Calculations on Cl$_\text{S}$ in tetragonal BaPt$_{2}$S$_{3}$ (P4$_{1}$2$_{1}$2) (8b (0.17 0.26 0.75), allowed μ$_{i}$ giving the lowest defect E$_{form}$) with r2SCAN with HSE06 band edges yield a formation energy with Fermi level at valence band top (charge +1) of 0.71 eV and a formation energy with Fermi level at valence band top (charge -1) of 3.81 eV.
With r2SCAN+rVV10 with HSE06 band edges, we obtain for Si$_\text{i}$ in trigonal Tb$_{2}$SiCl$_{2}$ (P$\bar{3}$m1) (defect formation energy minimized over growth conditions) (remark: further charges may be stable) a formation energy with Fermi level at valence band top (charge +4) of 2.72 eV, a formation energy with Fermi level at valence band top (charge +3) of 2.12 eV, a formation energy with Fermi level at valence band top (charge +2) of 1.79 eV, a formation energy with Fermi level at valence band top (charge +1) of 1.95 eV and a formation energy with Fermi level at valence band top (charge 0) of 2.13 eV.
With r2SCAN+rVV10 with HSE06 band edges, we obtain for O on Br's site in LaSbS2Br2 (P21/c) (site 4e at 0.34 0.18 0.66, in the growth that favours it most) a formation energy with Fermi level at valence band top (charge +1) of 1.42 eV and a formation energy with Fermi level at valence band top (charge -1) of 2.64 eV.
With r2SCAN with HSE06 band edges, we obtain for Ge$_\text{At}$ in triclinic GeAt$_{4}$O$_{12}$ (P$\bar{1}$) (chemical potentials from equilibrium with the compound's decomposition products, position 2i, (x, y, z) = (0.01, 0.72, 0.33)) a formation energy with Fermi level at valence band top (charge +1) of 2.08 eV, a formation energy with Fermi level at valence band top (charge 0) of 3.47 eV, a formation energy with Fermi level at valence band top (charge -1) of 3.56 eV, a formation energy with Fermi level at valence band top (charge -2) of 5.79 eV and a formation energy with Fermi level at valence band top (charge -3) of 8.12 eV.